First-principles data

* W₃Re (space group P2/m, #10), biaxial ε_∥ = +2%, (001) plane: r2SCAN near-Fermi-level density of states (DOS, window half-width ≈ 0.2 eV) 0.650 states/eV per atom, mean Fermi speed 6.378 10⁵ m/s
* Li₂CoGeO₄ (space group P2/m, #10), -1% [010] uniaxial strain: PBEsol near-Fermi-level density of states (DOS, window half-width ≈ 0.2 eV) 0.359 states/eV per atom, spin polarization P close to the Fermi level -98.27 %, max. atomic spin moment m_s 2.471 Bohr magnetons, strain energy 0.787 meV per atom, uniaxial normal stress (compression negative) -2.885 GPa
* C11b niobium disilicide: vdW-DF near-Fermi-level density of states (DOS, window half-width ≈ 0.2 eV) 0.335 states/eV per atom, mean Fermi speed 6.488 10⁵ m/s
* gamma-Nb4N3 (space group I4/mmm), +3% biaxial strain in the (001) plane: LDA near-Fermi-level density of states (DOS, window half-width ≈ 0.2 eV) 0.430 states/eV per atom
* ZrW₄C₅ (space group P6̄m2, #187): r2SCAN near-Fermi-level density of states (DOS, window half-width ≈ 0.2 eV) 0.314 states/eV per atom
* TaSnSe₄ (space group P3̄m1, #164): PBE near-Fermi-level density of states (DOS, window half-width ≈ 0.2 eV) 0.339 states/eV per atom
* FePtNi₂ (space group P6̄m2, #187), +2.4% [11̄00] uniaxial strain: AM05 near-Fermi-level density of states (DOS, window half-width ≈ 0.2 eV) 1.130 states/eV per atom, mean Fermi speed 2.788 10⁵ m/s, spin polarization P close to the Fermi level -65.43 %, max. atomic spin moment m_s 2.676 Bohr magnetons
* Pt₂PdIrSi₄ (space group Pm, #6), constrained to the Pt₂PdNiSi₄ lattice: revTPSS near-Fermi-level density of states (DOS, window half-width ≈ 0.2 eV) 0.222 states/eV per atom
* CdGe₂SnTe₅ (space group P3m1, #156): rSCAN near-Fermi-level density of states (DOS, window half-width ≈ 0.2 eV) 0.540 states/eV per atom
* WCS (space group C2/m, #12), at p = 10 GPa: rev-vdW-DF2 near-Fermi-level density of states (DOS, window half-width ≈ 0.2 eV) 0.372 states/eV per atom
* L12 scandium trialuminide (space group Pm3̄m, #221), constrained to the ScGa₃ lattice: LDA near-Fermi-level density of states (DOS, window half-width ≈ 0.2 eV) 0.294 states/eV per atom
* TaCu₂Al (space group P4mm, #99): PBEsol near-Fermi-level density of states (DOS, window half-width ≈ 0.2 eV) 0.376 states/eV per atom, mean Fermi speed 5.712 10⁵ m/s
* GeBiGaS₄ (space group I4̄m2, #119): LDA (remark: doubtful) near-Fermi-level density of states (DOS, window half-width ≈ 0.2 eV) 0.116 states/eV per atom
* fluorite-type Al₂Cu, biaxial ε_∥ = +3%, (001) plane: SCAN near-Fermi-level density of states (DOS, window half-width ≈ 0.2 eV) 0.281 states/eV per atom, mean Fermi speed 11.40 10⁵ m/s
* Ba₃Al₂Sn₂ (space group Immm, #71), biaxial ε_∥ = +0.8%, (001) plane: r2SCAN near-Fermi-level density of states (DOS, window half-width ≈ 0.2 eV) 0.323 states/eV per atom, strain energy 0.876 meV per atom, mean in-plane normal stress in the tension-positive convention 0.573 GPa
* CoAgAl₂ (space group P4/mmm, #123), -3% equibiaxial strain in (001), other strain components zero: PBEsol near-Fermi-level density of states (DOS, window half-width ≈ 0.2 eV) 0.372 states/eV per atom, spin polarization P close to the Fermi level 12.42 %, max. atomic spin moment m_s 0.411 Bohr magnetons, strain energy 26.59 meV per atom, mean in-plane normal stress in the tension-positive convention -11.24 GPa
* AuIn₄ (space group I4/mmm, #139): PBEsol near-Fermi-level density of states (DOS, window half-width ≈ 0.2 eV) 0.403 states/eV per atom
* fcc palladium: revPBE+SOC near-Fermi-level density of states (DOS, window half-width ≈ 0.2 eV) 2.044 states/eV per atom, mean Fermi speed 2.896 10⁵ m/s
* Nb2W3C2N3 (space group P-6m2), +2% biaxial strain in the (0001) plane, other dimensions held: r2SCAN near-Fermi-level density of states (DOS, window half-width ≈ 0.2 eV) 0.237 states/eV per atom, mean in-plane normal stress in the tension-positive convention 15.93 GPa
* HfTaCSi (space group R3m): revTPSS near-Fermi-level density of states (DOS, window half-width ≈ 0.2 eV) 0.544 states/eV per atom, mean Fermi speed 4.665 10⁵ m/s
* TiPtNi2Si4 (space group Pm): LDA (remark: doubtful: the average over energy may be far from the value at the Fermi level itself, and can even change the other way) near-Fermi-level density of states (DOS, window half-width ≈ 0.2 eV) 0.581 states/eV per atom
* B2NP (space group P3m1): LDA near-Fermi-level density of states (DOS, window half-width ≈ 0.2 eV) 0.174 states/eV per atom
* CoFe (space group Cmmm, #65), -0.5% [001] uniaxial strain: PBE near-Fermi-level density of states (DOS, window half-width ≈ 0.2 eV) 0.861 states/eV per atom, mean Fermi speed 3.601 10⁵ m/s, spin polarization P close to the Fermi level -61.50 %, max. atomic spin moment m_s 2.531 Bohr magnetons [expt.: unstrained Fe0.5Co0.5 (B2, Pm-3m): ordered moment 3 μB (for Fe, ordered alloy, approximate value, polarised neutron diffraction)]
* W₂IrCo₅ (space group Amm2, #38): PBE near-Fermi-level density of states (DOS, window half-width ≈ 0.2 eV) 0.723 states/eV per atom, spin polarization P close to the Fermi level -2.45 %, max. atomic spin moment m_s 0.556 Bohr magnetons
* rhombohedral elemental antimony: RPBE (remark: doubtful) near-Fermi-level density of states (DOS, window half-width ≈ 0.2 eV) 0.068 states/eV per atom
* CaAgCoAs₂ (space group I4̄m2, #119), biaxial ε_∥ = -2.25%, (110) plane: PBE (remark: not the ground state) near-Fermi-level density of states (DOS, window half-width ≈ 0.2 eV) 0.640 states/eV per atom, spin polarization P close to the Fermi level -50.13 %, max. atomic spin moment m_s 1.083 Bohr magnetons
* TaCrMo₂N₄ (space group P6̄m2, #187), -2.25% [112̄0] uniaxial strain: LDA near-Fermi-level density of states (DOS, window half-width ≈ 0.2 eV) 0.445 states/eV per atom
* GeGa2Te4 (space group I-4m2): LDA near-Fermi-level density of states (DOS, window half-width ≈ 0.2 eV) 0.627 states/eV per atom
* TiGe₂TaO₆ (space group Fm3̄m, #225), at p = 16 GPa: PBE near-Fermi-level density of states (DOS, window half-width ≈ 0.2 eV) 0.403 states/eV per atom
* Fe₅Co₂Pt₂Pd (space group P4/mmm, #123): r2SCAN near-Fermi-level density of states (DOS, window half-width ≈ 0.2 eV) 0.569 states/eV per atom, spin polarization P close to the Fermi level -54.58 %, max. atomic spin moment m_s 3.173 Bohr magnetons
* siderite (FeCO3) (space group R-3c): revTPSS (remark: doubtful: the run may have ended in a false, metastable or unconverged electronic or spin state) near-Fermi-level density of states (DOS, window half-width ≈ 0.2 eV) 0.819 states/eV per atom, spin polarization P close to the Fermi level -100 %
* Co₃AgCuIn (space group P6̄m2, #187), at p = 2.5 GPa: WC near-Fermi-level density of states (DOS, window half-width ≈ 0.2 eV) 1.368 states/eV per atom, spin polarization P close to the Fermi level -70.40 %, max. atomic spin moment m_s 1.577 Bohr magnetons